With DFT-r2SCAN, we obtain for Ta6V5Ru (No. 71) a d ln μ/d ln V of the magnetic moment μ of 5.56 and a hydrostatic bulk modulus of 185 GPa. Calculations on Y4NiPt3 (Pmm2) with DFT-r2SCAN yield an E_form of -1.10 eV atom⁻¹. With DFT-r2SCAN, we obtain for MgIr2Cu (No. 12) a magnitude of CQ(Cu) of 23.5 MHz and a highest Cu NQR frequency of 12.2 MHz. With r2SCAN+U+rVV10, we obtain for cesium tetrachlorocobaltate (Cs2CoCl4) (No. 62) an electron mass parallel to the b-axis of 18 m0 and an a-axis electron effective mass of 20 m0. Calculations on CuAlF6 (No. 148) with DFT-r2SCAN yield a spacing between the uppermost valence band and the next one of like spin of 0.00 eV and a depth of the opposite-spin valence-band top below the VBM of 0.01 eV. Calculations on Rb2NbOF5 (I4mm) with DFT-r2SCAN yield a rubidium 4p occupation number per atom of 6.0, an occupied Rb 4p band centre relative to the VBM of -7.44 eV, a niobium 4d occupation number per atom of 2.4, an occupied Nb 4d band centre relative to the VBM of -3.06 eV, an oxygen 2p occupation number per atom of 4.8 and an occupied O 2p band centre relative to the VBM of -0.39 eV. With DFT-r2SCAN, we obtain for BaCaPdAg (No. 160) a width of the energy range where the principal components of Re ε differ in sign of 0.00 eV and an average interband contribution to Im(ε) in the 800–2500 nm range of 24. With DFT-r2SCAN, we obtain for the 99Ru Mössbauer spectrum of NiRuS4 (P21/c) an isomeric shift of ruthenium referred to Ru metal of -0.47 mm/s.